First-principles data

Crystal & Symmetry & Functional & Remark & Cross-section at the first peak of the O K edge by the Bethe-Salpeter equation [Mb] \\
\hline
CaSnO3 & R-3 & the Bethe-Salpeter equation for an X-ray absorption spectrum (on r²SCAN's bands) & - & 1.65 \\
Na2NiO2 & Cmc21 & the Bethe-Salpeter equation for an X-ray absorption spectrum (on r²SCAN's bands) & at one of O's 2 sites & 2.20 \\
rhombohedral Y3ZrO6 & R-3 & the Bethe-Salpeter equation for an X-ray absorption spectrum (on r²SCAN's bands) & at one of O's 2 sites & 1.63 \\
2H-YCuO2 & - & the Bethe-Salpeter equation for an X-ray absorption spectrum (on r²SCAN's bands) & - & 1.91 \\
orthorhombic lanthanum dititanate (La2Ti2O7) & Cmc2_1 & the Bethe-Salpeter equation for an X-ray absorption spectrum (on r²SCAN's bands) & at one of O's 7 sites & 1.46 \\
Y4Zr3O12 & P-1 & the Bethe-Salpeter equation for an X-ray absorption spectrum (on r²SCAN's bands) & at one of O's 6 sites & 2.05 \\
monoclinic PbCu2O2 & C2/c & the Bethe-Salpeter equation for an X-ray absorption spectrum (on r²SCAN's bands) & - & 2.30 \\
orthorhombic Sc3BO6 & Cmc2_1 & the Bethe-Salpeter equation for an X-ray absorption spectrum (on r²SCAN's bands) & at one of O's 4 sites & 1.12 \\
monoclinic N2S3O & Cc & the Bethe-Salpeter equation for an X-ray absorption spectrum (on r²SCAN's bands) & - & 1.34 \\
Nd2Ti2O5S2 & I4/mmm & the Bethe-Salpeter equation for an X-ray absorption spectrum (on r²SCAN's bands) & at one of O's 2 sites & 1.63 \\
tetragonal scheelite BiVO4 & I41/a & the Bethe-Salpeter equation for an X-ray absorption spectrum (on r²SCAN's bands) & - & 1.61 \\
tetragonal SrO3 & P-42_1m & the Bethe-Salpeter equation for an X-ray absorption spectrum (on r²SCAN's bands) & at one of O's 2 sites & 5.45 \\